Simulation summary

When a surface Ru atom (bonded to 9 Ru, and to O of the adsorbate; level with the adsorbate-free surface's top heavy atom; one of 5 alike) beside reacted MeSO3H (split into CH3O2S (on Ru) and OH (on Ru)) on bare Ru(0001) (coverage 0.99 per nm²) is calculated with r²SCAN+rVV10 (remark: other products may be lower), the smallest bond length d(Ru–Ru) is 2.58 angstrom, the largest bond length d(Ru–Ru) is 2.74 angstrom and the substrate–adsorbate bond distance d(Ru–O) is 2.17 angstrom.